DFT results

wurtzite-derived GeMgN<sub>2</sub> was studied in Boltzmann equation in r2SCAN, where its fraction of the phonon thermal conductivity carried by interband tunneling at 300 K (r2SCAN BTE) equals 0.40 %, its ratio of maximum to minimum directional lattice thermal conductivity at 300 K from the Boltzmann transport equation with the r2SCAN functional equals 1.08, its r2SCAN BTE phonon thermal conductivity κ<sub>ph</sub> in the direction of poorest heat conduction at 300 K equals 62.58 W/m·K, its mean fractional phonon linewidth at T = 300 K from r²SCAN Boltzmann transport calculations equals 0.41 % and its average lattice thermal conductivity at 300 K (r2SCAN) equals 65.0 W/m·K.

Within Boltzmann equation in r2SCAN+rVV10, Ag<sub>2</sub>Al<sub>2</sub>STe<sub>3</sub> in C2 is found to have a fraction of the phonon thermal conductivity carried by interband tunneling at 300 K (r2SCAN BTE) of 8.28 %, a ratio of maximum to minimum directional lattice thermal conductivity at 300 K from the Boltzmann transport equation with the r2SCAN functional of 1.39, a r2SCAN BTE phonon thermal conductivity κ<sub>ph</sub> in the direction of poorest heat conduction at 300 K of 0.77 W/m·K, a mean fractional phonon linewidth at T = 300 K from r²SCAN Boltzmann transport calculations of 3.15 % and a r2SCAN BTE lattice thermal conductivity at 300 K, averaged over x, y and z of 0.95 W/m·K.